r2SCAN predicts that the (20-1) face of Ba2CdB2O6 [#12] (terminated by O over B, from the bulk band edges) has an ionization potential (IP) of 6.23 eV.

r2SCAN gives Si(i) diffusion in zinc-blende CdTe (2+ charge state) (remark: this method missed its lab check) a three-dimensional diffusion barrier of 0.77 eV.

r2SCAN+rVV10 predicts that LaHBr2 [#194] has an out-of-plane distance between a layer's outermost nuclei of 3.91 angstrom, a relaxation strain of the exfoliated layer of 0.0 %, a layer-to-layer distance in the crystal of 6.98 angstrom and a shortest distance between atoms in adjacent layers of 3.88 angstrom.

r2SCAN with HSE06 band edges gives the point defect Li(Zn) in AlZnAsSe [#160] (remark: further charges may be stable) an unpaired electron number in the q = 0 state of 1 and an unpaired electron number in the q = -1 state of 0.00.

r2SCAN+rVV10 gives the (001) face of ordered CuAlTe1.5S0.5 [#5] (terminated by Te over Al, from the bulk band edges) an ionization potential (IP) of 5.17 eV.

r2SCAN with HSE06 band edges predicts that Sr on La's site in LaHPo [P-6m2] (remark: further charges may be stable) has a transition level (-/+) above Ev of 0.85 eV and a transition level (-/+) below Ec of 1.39 eV.

r2SCAN with HSE06 band edges predicts that the point defect H(i) in HgCuAgSiSe4 [#82] (in the growth regime where the defect forms most readily) has a defect formation energy at the valence band maximum (q = +1) of 0.78 eV, a defect formation energy at the valence band maximum (q = 0) of 1.63 eV and a defect formation energy at the valence band maximum (q = -1) of 2.66 eV.

r2SCAN with HSE06 band edges predicts that the point defect V(Ba) in ordered BaZr0.5Ti0.5O3 [#225] (in the growth regime where the defect forms most readily) has a defect formation enthalpy with the Fermi energy at midgap of 1.24 eV.

r2SCAN gives the (011) surface of Co6Ge2B [Amm2] (ending in Co over Ge) a Δz of surface Co (positive away from the slab center) of -0.18 angstrom.

r2SCAN+rVV10 gives the (100) face of Cs2MgCl4 (cesium magnesium chloride) [#62] (terminated by Cs over half a layer of Cl and Cs, from the bulk band edges) an E_vac − E_CBM of 0.50 eV.

r2SCAN with HSE06 band edges gives the point defect V(In) in In6MoO12 (indium molybdenum oxide) [#148] (remark: further charges may be stable) a transition level (3-/2+) above Ev of 1.77 eV and a transition level (3-/2+) below Ec of 1.89 eV.

r2SCAN with HSE06 band edges gives the point defect O(N) in orthorhombic Ta3N5 (on the 8f position with (x, y, z) = (0, 0.05, 0.12)) a donor level (0/+) above Ev of 2.23 eV and a donor level (0/+) below Ec of 0.00 eV.

r2SCAN with HSE06 band edges gives Dy on Zn's site in ZnRhF5 [C2/c] (remark: further charges may be stable) an unpaired electron count excluding 4f shells at charge +1 of 0.00 and an unpaired electron count excluding 4f shells at charge 0 of 1.

r2SCAN with HSE06 band edges predicts that the point defect V(Bi) in CaBiO3 (calcium bismuth oxide) [#14] (2a position with (x, y, z) = (0, 0, 0)) (remark: further charges may be stable; The perfect crystal gains by a distortion that a defect or a carrier set off in another calculation, so it is probably unstable at 0 K, and these numbers are for the undistorted form) has a transition level (+/3+) above Ev of 0.58 eV, a transition level (+/3+) below Ec of 1.01 eV, a transition level (-/+) above Ev of 0.70 eV and a transition level (-/+) below Ec of 0.88 eV.

r2SCAN with HSE06 band edges gives the point defect V(Tl) in TlHCO2 [#52] (in equilibrium with the competing phases the host would decompose into) a defect formation enthalpy with the Fermi energy at midgap of 0.69 eV.

r2SCAN with HSE06 band edges predicts that Li on Mg's site in double perovskite Ba2MgWO6 [Fm-3m] has an unpaired electron number in the q = +2 state of 1, an unpaired electron number in the q = +1 state of 0.00 and an unpaired electron number in the q = -1 state of 0.00.

r2SCAN gives the (010) surface of Ca2PN3 [Cmce] (ending in Ca over N) a Δz of surface Ca (positive away from the slab center) of -0.16 angstrom.

r2SCAN with HSE06 band edges predicts that the point defect N(O) in beta-K2CO3 [#15] (on the 8f position with (x, y, z) = (0.17, 0.4, 0.69)) has a PL FWHM (300 K, hole capture, initial charge -1) of 0.82 eV.

HSE06 on a learned potential's paths gives zinc vacancy hopping in ordered ZnSe0.75S0.25 [#215] (ion charge: 2, path: the easiest) an E_mig of 1.15 eV.

HSE06 predicts that the point defect Li(Zn) in ZnCu2GeTe4 [#82] has an acceptor level (-/0) above Ev of 0.02 eV and an acceptor level (-/0) below Ec of 0.53 eV.

r2SCAN with HSE06 band edges gives the point defect Dy(La) in La2SiO5 [#14] (4e position (0.01, 0.12, 0.23), grown under conditions most conducive to this defect) (remark: further charges may be stable) a defect formation energy at the valence band maximum (q = +2) of -1.14 eV, a defect formation energy at the valence band maximum (q = +1) of -0.61 eV and a defect formation energy at the valence band maximum (q = 0) of 0.21 eV.

HSE06 gives the (10-10) face of Mn4B2S6O25 [#147] (terminated by 2 O over O, from the bulk band edges) an ionization potential (IP) of 9.56 eV.

r2SCAN+rVV10 gives the (010) surface of C6H4Cl2CuN2S [P21/m] (ending in H over C, from the bulk band edges) an E_vac − E_CBM of 4.29 eV.

r2SCAN gives a random mixed crystal of LuBiRu2O7 [#227] a volume of 12.1 Å³ per atom.

HSE06 gives a random mixed crystal of (Sr0.25Ca0.75)2SiO4 [#14] a theoretical energy band gap of 6.49 eV.

r2SCAN gives a C(As)-C(As) pair in CuAu-I ordered In0.5Ga0.5As (ordered alloy phase) a pair binding energy (C(As)^- + C(As)^- → (C(As)-C(As))^2-, positive = bound) of -0.31 eV.

r2SCAN with HSE06 band edges gives CdSbS2Cl [#62] a p-type pinning level above the valence band edge of 0.65 eV and an n-type doping limit below the CBM of 0.64 eV.

r2SCAN with HSE06 band edges gives Cl on O's site in CoNbO4 [C2/m] (site 4i at 0.14 0 0.03) (remark: further charges may be stable) an unpaired electron number in the q = +1 state of 0.00 and an unpaired electron number in the q = 0 state of 1.

r2SCAN gives the (001) face of intermetallic La6FeCoIn2 [#107] (terminated by La2In2 over La4Co) a workfunction of 2.86 eV.

r2SCAN with HSE06 band edges gives the point defect V(Te) in ordered AgTe0.5S1.5 [#9] (in the growth regime where the defect forms most readily) (remark: further charges may be stable) a defect formation energy at the valence band maximum (q = -4) of 7.85 eV.

r2SCAN with HSE06 band edges gives F vacancy in NdSF [P4/nmm] (in the growth that favours it most) a defect formation energy at the valence band maximum (q = +1) of -1.47 eV and a defect formation energy at the valence band maximum (q = 0) of 0.67 eV.

HSE06 predicts that a Zn(In)-V(In) pair in bixbyite In2O3 (remark: the host may rearrange around Zn_In–v_In(+2); shallow levels aren't counted) has a highest thermodynamically stable charge state of 2 e.